Computed values

| Compound | Space group | Case | Method | Remark | Result |
|---|---|---|---|---|---|
| fluorine substituting for oxygen in amorphous indium gallium oxide with In:Ga = 1:2 | - | oxygen position formerly bound to one gallium (1.83 Å) and two indium atoms (2.06, 2.15 Å) | HSE06 (relaxed in HSE06) | a learned potential made the glass; not checked against measurements; one site in one model; one of its charges may have a lower form; it settled at another place or with other bonds; includes a lasting rearrangement of the glass | (+/−) level's depth below the conduction band minimum -0.16 eV |
| subsurface interstitial S under the stepped Mo(321) surface | - | 1.8 S atoms/nm², most stable site 2.15 to 4.3 Å deep | rev-vdW-DF2 | metastable, as a structure with a displaced host atom lies over 1 eV lower | perpendicular height of sulfur measured from the outermost atoms of the clean surface -5.10 Å; shortest S–Mo distance 2.16 Å; atoms-in-molecules (AIM) charge of sulfur -1.09 e |
| wurtzite GaN | P63mc | In on Ga's site next to a vacancy of N, charge 0, spin 1/2, about Cs symmetry, nucleus: Ga with 3 N at 1.95 Å, with the most spin | r²SCAN on HSE06 geometries | the isotropic part lacks core polarization; in a test radical the isotropic part was over 25% off the all-electron value | A_iso(⁶⁹Ga) 1265 MHz; Ga-69 dipolar hyperfine constant A_dip (A∥ = A_iso + 2A_dip) 57.2 MHz |
| β-Si3N4(10-10) with 4.5 NH2 and 4.5 NH per nm², after Cl-for-NH2 exchange at 1.5 per nm² | - | 1.32 nm² surface cell | r²SCAN+rVV10 | - | total number of ruptured back bonds in the cell 0 |
| the reaction Rh(CH2CHCH2)3* → Rh(CH2CHCH2)2* + CH2CHCH2* on Rh(211) precovered with 2.2 CH2CHCH2 per nm² | - | 1.78 nm² cell | rev-vdW-DF2 | this method missed its lab check on clean surfaces' barriers; no saddle, as the path falls straight to the products | peak energy of the proposed reaction pathway with respect to the adsorbed reactant 0.03 eV; barrier along the proposed path, relative to the gas-phase reactant -2.12 eV |
| amorphous In-Ga-Zn oxide (In:Ga:Zn = 2:1:3) | - | O atom (bonded to 1 In and 3 Zn; 2.91 Å from the defect) at an O vacancy holding one H (charge +1; as H on metal; the missing O was bonded to 1 In, 1 Ga and 2 Zn; nearest metals Zn at 1.8 Å, Zn at 1.9 Å, In at 2.2 Å, Ga at 2.3 Å and Zn at 3.4 Å) | r²SCAN | not checked against measurements; a learned potential made the glass; without the cell's charged background, about 0.2 eV higher per unit of positive charge; with the core hole its sign may differ | O 1s binding energy shift without final-state effects, relative to the O average in the defect-free film -0.40 eV; initial-state O 1s core-level shift (CLS) from the same atom's binding energy in the pristine structure 0.05 eV |
| hydrolysis of the Si-Si bond in SiH(SiH3)2-SiH3 (a cluster model of silicon) in aqueous solution | - | no further explicit solvent waters, etchant at 1 M, direct pathway, no adduct | B3LYP-D4/C-PCM | this method missed its lab check | Gibbs energy change at 25 °C on going from the structure at the foot of the ωB97M-V barrier to the one at its top 193.0 kJ/mol |
| CaTiO3 (perovskite, 8 f.u.) with Er-for-Ti substitution (×2) and O vacancy (×1) | - | lowest-energy configuration found, zero stress, space group P1, pseudocubic axes with a ≤ b ≤ c | LDA | not checked against measurements | cell length a 3.808 Å; b 3.812 Å; unit cell parameter c 3.951 Å; cell volume divided by the number of formula units 57.34 Å3; ⟨B–X–B⟩ angle (B = octahedral cation, X = bridging anion) 147.5 degrees; maximum deviation from 90° of the angles between lattice vectors 0.5 degrees |
| hafnon (HfSiO4) | - | cobalt-for-hafnium substitution, charge +1, spin 3, about C1 symmetry, nucleus: O with 1 Si at 1.63 Å, 1 Co at 1.97 Å and 1 Hf at 2.25 Å, 1.97 Å from the atom with the most spin | HSE06 | a lower, rearranged state exists; the ground state is unsure | ¹⁷O A-tensor eigenvalue of smallest magnitude -8.82 MHz; principal component of A(¹⁷O) with the second-largest magnitude -12.9 MHz; largest-magnitude principal value of the ¹⁷O hyperfine tensor -16.7 MHz; core spin-polarisation contribution to A_iso(¹⁷O) 2.66 MHz |
| Pt2Al3 | P-3m1, #164 | freestanding 3.11-nm-thick (0001)-oriented thin film, 30-atomic-layer slab, Al-terminated on both sides, unrelaxed spacing of 0.97 Å to the subsurface Pt layer, T = 300 K, transport along [11-20], projected onto atomic spheres | r²SCAN | - | relative contribution of atomic layer 1 from the top (aluminum) to the ballistic conductance 1.3 %; relative contribution of atomic layer 2 from the top (platinum) to the ballistic conductance 6.6 %; relative contribution of atomic layer 3 from the top (aluminum) to the ballistic conductance 1.1 %; relative contribution of atomic layer 4 from the top (platinum) to the ballistic conductance 6.2 %; relative contribution of atomic layer 5 from the top (aluminum) to the ballistic conductance 0.8 %; relative contribution of atomic layer 6 from the top (aluminum) to the ballistic conductance 1.0 % |
| NbAl3 | I4/mmm, #139 | TiAl3-type (D022) structure, pulled in tension along [001] under a constant hydrostatic tension of 2 GPa, other stresses allowed to relax, stress and strain zeroed at the hydrostatic state | RPBE | - | true stress at 1% elongation 2.33 GPa; true stress at 2.5% elongation 5.62 GPa; true stress at 5% elongation 10.6 GPa; true stress at 7.5% elongation 14.8 GPa; true stress at 10% elongation 18.4 GPa; true stress at 12.5% elongation 21.2 GPa |
| InGaZnO4 | P2/m, #10 | vacancy–tin complex (Vac_Zn–Sn_In), cation-ordered structure, In site coordinated by 6 O, average distance 2.19 Å, total magnetic moment 1 μB for q = 0 and 0 μB for q = -1 | r²SCAN | one charge is never the lowest (negative U); this method missed its lab check | (0/−) level relative to the valence band maximum 0.21 eV; (0/−) level's depth below the conduction band minimum 1.58 eV |